Calculated properties

## transfer of one oxygen atom from HCHO* to the surface, leaving CH2*, on Rh(111) initially covered with 1.9 Cp rings/nm², 1.57 nm² cell
r2SCAN+rVV10//rev-vdW-DF2 results
remark: the same calculation in rev-vdW-DF2 missed its lab check on clean surfaces' barriers; any barrier to entering the layer is left out; the slab's lower magnetic state isn't used
transition-state energy referenced to the vapor-phase reactant: -0.25 eV

## ordered AlSb0.5As0.5 in P-4m2, tetragonal, interstitial B (B_i), an ordered alloy, with the pure elements as reservoirs
rev-vdW-DF2 with HSE06 band edges results
remark: a lower state may be missing; not checked against measurements
E_form (EF at midgap): 3.44 eV
lowest-formation-energy charge state at midgap: 1 e

## zinc-blende SiGe in F-43m, Mn on Si's site, an ordered alloy, charge -1, spin 2, about Cs symmetry, nucleus: Si with 4 Ge at 2.37 to 2.41 Å, 3.95 Å from the atom with the most spin, mean of 3 alike
PBEsol on HSE06 geometries results
remark: may be spin-contaminated
N↑ − N↓ in the atom's Voronoi cell: 0.017 electrons

## Ni3Si (trinickel silicide) in Pm-3m, cubic, interstitial Br (Br_i), most stable site, Br takes a site of Si and pushes that atom out, Br next to 10 Ni, one Si atom moved from its own site to a site of Ni, host Ni displaced off the lattice sites
r²SCAN results
remark: rough, from a coarse k-mesh
relaxation volume: 28.9 Å3

## RuAl (ruthenium aluminide) in Pm-3m, cubic, Ti randomly substituted for Al, 11.8 per 100 lattice sites, or 24% of the Al sites, atoms at rest, averaged over directions
r2SCAN + Kubo-Greenwood on PBEsol geometries results
residual electrical resistivity: 33.9 micro-ohm cm
ρ_res/c (c = defect concentration): 2.9 μΩ cm per % of sites

## adsorbed MoBr4 on tetragonal MoSi2(112) (Si termination, 7.3 H/nm² preadsorbed), 1.24 nm² cell
rev-vdW-DF2 results
remark: the surface itself rearranges; the layer rearranges into a higher form than its reference, and a lower one may exist
minimum adsorbate–surface Mo–Si distance: 2.41 Å
shortest Mo(adsorbate)–Mo(surface) bond length: 3.27 Å
minimum adsorbate–surface Br–Si distance: 2.44 Å
longest Mo–Br bond in the adsorbed species: 2.79 Å

## reaction Ni(acac)2(g) → Ni(s) + 9/2 C(s) + 2 CO2(g) + 7/2 CH4(g), acac: acetylacetonate
RPBE//rev-vdW-DF2 results
remark: this method missed its lab check, putting depositions too far uphill
ΔE_elec of reaction: -3.05 eV
free energy of reaction, ΔGr, at 200 °C and a partial pressure of 1 bar for each gas: -6.14 eV
free energy of reaction, ΔGr, at 300 °C and a partial pressure of 1 bar for each gas: -6.71 eV
free energy of reaction, ΔGr, at 400 °C and a partial pressure of 1 bar for each gas: -7.27 eV

## amorphous oxide with a metal composition of In:Ga:Zn = 2:3:1, O atom (bonded to 2 Ga and 1 Zn; 3.19 Å from the defect) at an O vacancy (charge +2; the missing O was bonded to 2 Ga and 1 Zn; nearest metals Ga at 1.7 Å, Ga at 2.3 Å, Zn at 2.5 Å, Ga at 3.4 Å and Zn at 3.7 Å)
LAK on r2SCAN geometries results
remark: such values missed their lab check; a learned potential made the glass; includes a lasting rearrangement of the glass
oxygen-17 quadrupolar coupling C_Q: 5.36 MHz

## a regular Si-Si bond with added OH near the interface of Si4O5N2 on Si(001), 1.0 Å into the Si from interface 1
r²SCAN results
remark: one site in one model; a lower structure may be missing; the defect moves or rebonds away from this site; not checked against measurements
energy released on binding a free OH radical, Fermi level at the conduction band minimum of Si: 3.73 eV

## surface reaction WOF4_ad → WOF3_ad + F_ad on Si-terminated WSi2(112) (tetragonal phase) in the presence of 6.4 coadsorbed Cl per nm², 1.24 nm² cell
harmonic transition-state theory on RPBE//rev-vdW-DF2 results
remark: the layer has a lower arrangement that the search missed; the surface itself rearranges; may include a further rebuilding of the surface; may be too fast, as any rise to the separated fragments isn't counted
log₁₀ of the reaction probability per gas-surface collision at 300 °C, without blocking by the layer: -15.7

## W_i in a-C:H with 36 at.% H, mean over cells' lowest sites
r2SCAN+rVV10 on r2SCAN geometries results
remark: not checked against measurements; the glass is a bond-switching model; an electronic state is unsure
(+/0) charge transition level above the VBM: 0.12 eV

## Al3Sc (scandium trialuminide) in Pm-3m, cubic, suspended (111)-oriented film, 0.71 nm in thickness,, 3 atomic layers, with 3.5 O atoms/nm² adsorbed in an ordered layer on the top face, 300 K, current along [10-1]
r²SCAN results
remark: not checked against measurements; for the clean film: very sensitive to the Fermi level
fraction of the adsorbate-free film's ballistic conductance along the same lattice direction: 1.32